First-principles data

formula  space group  functional  average distance from Ba to its 14 nearest neighbors [angstrom]  average distance from Sr to its 14 nearest neighbors [angstrom]
ordered Ba0.5Sr0.5Bi5  C2/m, No. 12  DFT (PBEsol)  3.775  3.730